DFT results

Task: estimate the RPBE//r2SCAN+rVV10 result for the reaction O-H* + SiH2I2 → O-SiH2I* + HI (first ligand exchange) on a-SiO₂ surface, OH coverage 4.1 nm⁻² (1.45 nm² cell) (remark: r2SCAN+rVV10 missed its lab check on barriers; one patch of a glass that a learned potential made).
Answer: activation barrier relative to the adsorbed state 0.78 eV, E_TS − E(separated reactants) 0.98 eV, E_a,rev (from adsorbed products) 0.78 eV and overall reaction barrier, maximum energy rise from any state to a subsequent state, including product desorption 0.98 eV

Q: What does HSE06//r2SCAN+rVV10 give for the reaction 1/2 F2(g) → F(surface) on F-adsorbed InP(110) (θ = 2.7 F/nm², initially adsorbate-free surface) (1.47 nm² cell) (remark: r2SCAN+rVV10 missed its lab check on metals; a rebuilt layer, which a real surface needn't reach)?
A: The mean energy change of the reaction on going from zero to this coverage is -3.32 eV and the mean differential reaction energy over the coverage step from 1.4 per nm² to this coverage is -3.63 eV.

Q: What does LAK on r2SCAN geometries give for an O atom (bonded to 2 Ga and 1 Zn; 3.91 Å from the defect) at interstitial H (charge -1; as H on metal; nearest metals Ga at 1.6 Å, Ga at 2.1 Å, Zn at 2.9 Å, Ga at 3.2 Å and Ga at 3.2 Å) in a-InGaZnO (In:Ga:Zn = 2:1:2) (remark: such values missed their lab check; a learned potential made the glass; usually not the lowest form at this charge; the sign means little, as η is near 1)?
A: The C_Q(¹⁷O) is 2.32 MHz.

Task: estimate the transition-state theory on r2SCAN+rVV10 result for the reaction CH3S* → CH3* + S* at a full inhibitor layer of methanethiol (bound by MeSH → CH3S* + ½ H2; 8.1 per nm²) on bare W(110) (1.48 nm² cell) (remark: this method missed its lab check on layers' densities and losses; a higher saddle may lie on the way; other bonds change too; the product can fall back, so it assumes a further step that takes 1 s; the products may lie far above their lowest places).
Answer: log10 of the site-normalized net reaction rate in s⁻¹ at 150 °C, with competing channels neglected -1.7, log10 of the site-normalized net reaction rate in s⁻¹ at 250 °C, with competing channels neglected -1.4, log10 of the site-normalized net reaction rate in s⁻¹ at 350 °C, with competing channels neglected -1.1 and log10 of the site-normalized net reaction rate in s⁻¹ at 450 °C, with competing channels neglected -1.0

Task: estimate the r²SCAN result for an O atom (bonded to 2 Ga and 1 Zn; 3.07 Å from the defect) at interstitial H (charge -1; as a hydroxyl; nearest metals Zn at 2.6 Å, Zn at 2.6 Å, Zn at 2.6 Å, Zn at 2.7 Å and Zn at 2.7 Å) in non-crystalline Ga-Zn oxide of metal composition Ga:Zn = 2:1 (remark: not checked against measurements; a learned potential made the glass; metals trap two of the electrons, and in HSE06 such forms are almost never as stable as charge +1; includes a lasting rearrangement of the glass; without the cell's charged background, about 0.2 eV higher per unit of positive charge; with the core hole its sign may differ).
Answer: O 1s binding energy shift without final-state effects, relative to the O average in the defect-free film -0.20 eV and initial-state O 1s core-level binding energy shift relative to the same atom in the defect-free structure -0.44 eV

Q: What does RPBE//rev-vdW-DF2 give for the reaction Ru(dmbd)(CO)3* + O* → Ru(CH3C(CH)C(CH2)CH3)(CO)3* + OH* on Ru(10-15) (dmbd: 2,3-dimethylbutadiene) (remark: this method puts whole depositions too far uphill)?
A: The reaction energy with each species adsorbed separately is -1.04 eV.

Task: estimate the PW6B95-D3(BJ)//ωB97X-D3(BJ) result for the bimolecular gas-phase abstraction [Ni(dmap)2] + H → [Ni(CH₃N(CH₃)CH₂CH(CH₂)O)(dmap)] + H₂ (dmap: 1-dimethylamino-2-propoxide) (remark: the same calculation in ωB97M-V missed its lab check on activation energies; spin-contaminated).
Answer: enthalpy of the doublet transition state relative to the separated reactants at 298 K 29.3 kJ mol⁻¹

Task: estimate the LDA result for oxygen-deficient Al-doped rutile TiO₂ (2 Ti-site Al and 1 O vacancy in 16 f.u.) (lowest arrangement found, (101) film at -1% biaxial strain, space group P1, the ideal rutile cell's axes, single domain at 0 K and fixed strain) (remark: the same calculation in r2SCAN+rVV10 missed its lab check; the rutile cell can't hold a distortion that may lower it; for one orientation of the dopants; the cell is polar, so this may be a frozen ferroelectric's response; undoped rutile TiO2 comes out much too soft).
Answer: out-of-plane differential permittivity averaged over fields from −1 to +1 MV/cm 163, polarisation response to a 1 MV/cm field normal to the film, in the less polarisable sense 13.96 μC/cm² and energy-storage density W at 1 MV/cm normal to the film in the stiffer sense 5.98 J/cm³

Q: What does harmonic transition-state theory on RPBE//rev-vdW-DF2 give for MoOF₄* dissociation to MoF₄* + O* at the (110) surface of molybdenum (remark: the barrier may be too low, as DFT didn't follow the whole path; it probably has a faster way to split)?
A: The log10 of the forward rate constant in s⁻¹ at 200 °C is 11.7, the log10 of the forward rate constant in s⁻¹ at 300 °C is 11.9, the log10 of the forward rate constant in s⁻¹ at 400 °C is 12.0, the log10(k_rev/s⁻¹) at 300 °C, per site at unit coverages is 3.3 and the log10 of the fraction of gas-phase collisions with the surface that lead to reaction at 300 °C is 0.0.

Task: estimate the optB88-vdW//PBE0-D3(BJ) result for the gas-phase reaction SiCl(CH3)3 → C2H6 + SiClCH3 (remark: not checked against measurements).
Answer: Δ_rH(298 K) 229.9 kJ mol⁻¹

Task: estimate the r2SCAN+rVV10 result for a free-standing β-Ga₂O₃ (010) slab (C2/m phase) with 9 cation layers (indexed on a 12.2 × 3.0 × 5.8 Å cell, bare) (remark: not checked against measurements).
Answer: longitudinal surface stress along the 5.81 Å edge of the surface cell (negative if compressive) -1.44 N/m, surface stress component perpendicular to the 5.81 Å axis (positive in tension) 0.54 N/m and unsigned shear surface stress along the cell's 5.81 Å side 0.61 N/m

Q: What does RPBE//r2SCAN+rVV10 give for the reaction Al* + 3 F* + 3 Hhfac(g) → Al vacancy + Al(hfac)3(g) + 3 HF(g) at a top Al atom (originally bonded to 3 F and 3 O) on (0001) surface of fluorinated α-Al₂O₃, 10.2 F atoms/nm² (in a rebuilt form of the surface, 1.37 nm² cell) (remark: r2SCAN+rVV10 missed its lab check on which materials etch; the starting site has a lower form; the surface has many rebuilt forms, and lower ones may exist)?
A: The overall reaction energy, normalised to the number of atoms removed is 2.39 eV.